DFT results

compound & symmetry & case & method & result \\
\hline
PtIrAlAs & Pmn2₁ & - & PBE & min. optical phonon freq. at Γ (imag. as negative) 66.90 cm^-1 \\
L12 AuCu₃ & Pm3̄m & +3% uniaxial strain along [001], other dimensions held & EAM (force field) & min. optical phonon freq. at Γ (imag. as negative) 112.0 cm^-1 \\
TaW₃Si₈ & Immm & - & PET-OMat-S (machine-learned potential) & min. optical phonon freq. at Γ (imag. as negative) 142.5 cm^-1 \\
ordered Ta₀.₅Nb₀.₅N & P6̄m2 & - & PBE & min. optical phonon freq. at Γ (imag. as negative) 176.3 cm^-1 \\
InAlPAs & R3m & +4.5% shear strain between [1-100] and [0001] & PBE & min. optical phonon freq. at Γ (imag. as negative) 68.34 cm^-1 \\
SnS & - & 2D sheet, +1.5% biaxial strain in its plane & LDA & min. optical phonon freq. at Γ (imag. as negative) 46.99 cm^-1 \\
4H-SiC & - & at 7.5 GPa & PET-MAD-S 1.6 (machine-learned potential) & min. optical phonon freq. at Γ (imag. as negative) 191.4 cm^-1 \\
InGaAlP₃ & P3m1 & -2.25% uniaxial strain along [1-100] & GFN1-xTB (tight binding) & min. optical phonon freq. at Γ (imag. as negative) 49.00 cm^-1 \\
Hf₂Pd & I4/mmm & - & r2SCAN & min. optical phonon freq. at Γ (imag. as negative) 113.1 cm^-1 \\
VTiSi & F-43m & - & SevenNet-l3i5 (machine-learned potential) & min. optical phonon freq. at Γ (imag. as negative) 166.3 cm^-1 \\
Zr4Sn2CN & P-3m1 & - & PET-OMat-S (machine-learned potential) & min. optical phonon freq. at Γ (imag. as negative) 66.30 cm^-1 \\
RuCo₆ & Cmcm & - & PET-OMat-S (machine-learned potential) & min. optical phonon freq. at Γ (imag. as negative) -72.36 cm^-1 \\
TiSiCSn & Pmm2 & - & PET-OMat-S (machine-learned potential) & min. optical phonon freq. at Γ (imag. as negative) 30.64 cm^-1 \\
Cd₂HgSSe₂ & I4̄m2 & - & SevenNet-l3i5 (machine-learned potential) & min. optical phonon freq. at Γ (imag. as negative) 28.82 cm^-1 \\
BAlAsBi & P3m1 & - & PBE+D4 & min. optical phonon freq. at Γ (imag. as negative) 57.40 cm^-1 \\
Sc2CCl2 & P-3m1 & on the lattice of Ti2CCl2 & rVV10 & min. optical phonon freq. at Γ (imag. as negative) 141.8 cm^-1 \\
Cu₄NH & P4̄3m & -1.2% biaxial strain in the (001) plane & PBEsol & min. optical phonon freq. at Γ (imag. as negative) 65.15 cm^-1 \\
Fe₄PtNi₃ & C2/m & - & EAM (force field) & min. optical phonon freq. at Γ (imag. as negative) 89.38 cm^-1 \\
InBSb₂ & P3m1 & - & PET-OMat-S (machine-learned potential) & min. optical phonon freq. at Γ (imag. as negative) 21.82 cm^-1 \\
HfNbNi₆ & P6̄m2 & - & MACE-MPA-0 (machine-learned potential) & min. optical phonon freq. at Γ (imag. as negative) 98.41 cm^-1 \\
Pb₂SnTiO₆ & P4mm & - & SevenNet-l3i5 (machine-learned potential) & min. optical phonon freq. at Γ (imag. as negative) 41.41 cm^-1 \\
Sc2InAlO6 & R3 & at 4 GPa & PBEsol & min. optical phonon freq. at Γ (imag. as negative) 169.7 cm^-1; average high-frequency dielectric constant 4.463; polarization-averaged long-wavelength refractive index 2.113; birefringence (n_e − n_o) -0.063 \\
Ga₂AlP₃ & Imm2 & - & PET-OMat-S (machine-learned potential) & min. optical phonon freq. at Γ (imag. as negative) 100.6 cm^-1 \\
ZnZr₂ & I4/mmm & - & PET-OMat-S (machine-learned potential) & min. optical phonon freq. at Γ (imag. as negative) 139.4 cm^-1 \\
VS₂ & - & 2D sheet, +0.75% uniaxial strain in its plane, at right angles to a shortest lattice vector & SevenNet-0 (machine-learned potential) & min. optical phonon freq. at Γ (imag. as negative) 88.63 cm^-1 \\
ScTaNO & P-6m2 & - & MACE-MPA-0 (machine-learned potential) & min. optical phonon freq. at Γ (imag. as negative) 79.67 cm^-1 \\
Pt₆Ge₂Si & P6̄2m & - & SevenNet-0 (machine-learned potential) & min. optical phonon freq. at Γ (imag. as negative) -57.94 cm^-1 \\
ZrGeTe & P4/nmm & -2.4% uniaxial strain along [001] & PET-OMat-S+D3(BJ) (machine-learned potential) & min. optical phonon freq. at Γ (imag. as negative) 101.2 cm^-1 \\
WS₃ & P4/nmm & - & rev-vdW-DF2 & min. optical phonon freq. at Γ (imag. as negative) -144.4 cm^-1 \\
ordered Sn₀.₂₅Si₀.₇₅ & Fmm2 & - & PBE & min. optical phonon freq. at Γ (imag. as negative) 94.42 cm^-1 \\
wurtzite GaN & P63mc & - & PBEsol & min. optical phonon freq. at Γ (imag. as negative) 136.5 cm^-1 \\
RhRuAl₂ & P4/mmm & - & PET-OMat-S (machine-learned potential) & min. optical phonon freq. at Γ (imag. as negative) 148.3 cm^-1 \\